compound  system  functional  HOMO level, with the atom-side vacuum level as zero [eV]  bottom empty electronic level, measured from the vacuum level on the side where the atom sits [eV]
one Ga atom on defect-free freestanding single-layer GaS  adsorption geometry, 64-atom sheet under periodic boundary conditions  HSE06+rVV10 on r²SCAN+rVV10 geometries  -3.92  -3.37
1H-MoS2 monolayer, free-standing, with two side-by-side S vacancies in the upper S plane and one Re atom  landing site when arriving from above, periodic 79-atom sheet  r²SCAN+rVV10  -5.40  -4.82